{"compound": "NpIr2Ge2", "space_group": "P4/nmm", "method": "the learned potential PET-OMATPES", "MLIP energy of the lowest competing structure found relative to the crystal (both relaxed with the same MLIP) [meV atom⁻¹]": 34}
{"compound": "Ce3Fe2O9", "space_group": "P4/mmm", "method": "the learned potential PET-OMATPES", "MLIP energy of the lowest competing structure found relative to the crystal (both relaxed with the same MLIP) [meV atom⁻¹]": 65}
{"compound": "AcPaO4", "space_group": "R-3m", "method": "the learned potential PET-MAD", "MLIP energy of the lowest competing structure found relative to the crystal (both relaxed with the same MLIP) [meV atom⁻¹]": 20}
{"compound": "Ba2Bi4O9", "space_group": "Cm", "method": "the learned potential PET-MAD", "MLIP energy of the lowest competing structure found relative to the crystal (both relaxed with the same MLIP) [meV atom⁻¹]": -46}